Simulation summary

Compound, Space group, Theory, Result
Sr3Ag4Al2, No. 12, DFT (r2SCAN), nearest neighbours (Ag–Al) 2.65 Å; nearest neighbours (Sr–Ag) 3.21 Å
YSc5Ni6, No. 65, DFT (r2SCAN), mean Bader basin volume (Y) 14.8 Å³; mean Bader basin volume (Sc) 11.0 Å³; mean Bader basin volume (Ni) 20.7 Å³
ThMnPN, P4/nmm, DFT (r2SCAN), formation energy -1.47 eV per atom
HfZrCSe, No. 187, DFT (r2SCAN), volume 16.2 Å³ per atom
ZrZnIn2, No. 123, DFT (r2SCAN), elastic constant (C11) 169 GPa; elastic constant (C12) 51.7 GPa; elastic constant (C13) 58.8 GPa; elastic constant (C33) 172 GPa; elastic constant (C44) 57.2 GPa; elastic constant (C66) 58.6 GPa
SmPd2Ge2, No. 139, DFT (r2SCAN), states at the Fermi level 0.47 per eV per atom
TiTa5C6, C2/m, DFT (r2SCAN), permittivity at 633 nm (ε1) -5.5; permittivity at 633 nm (ε2) 8.7
Ta2IrS6, No. 12, r2SCAN+rVV10, states at the Fermi level 0.14 per eV per atom
AgP4N7, No. 31, DFT (r2SCAN), mean Bader basin volume (Ag) 20.7 Å³; mean Bader basin volume (P) 3.4 Å³; mean Bader basin volume (N) 14.7 Å³
Y2IrZn, Amm2, DFT (r2SCAN), interband ε2 (3 eV) 11; interband ε2 (5 eV) 4.9
TaIrCu, Imm2, DFT (r2SCAN), formation energy -0.39 eV per atom
Ce2PuN2Te2, C2/m, DFT (r2SCAN), site moments (Ce) 0.75 μB; site moments (Pu) 3.87 μB; site moments (N) -0.13 μB; site moments (Te) -0.06 μB